Calculated properties

When a V_Sn^{0} center in TaSnS4 (space group P-3m1, no. 164) (24-atom cell, from the pure elements) is calculated with LDA (remark: doubtful: it includes the strain energy of another functional's geometry), the formation energy is 5.13 eV.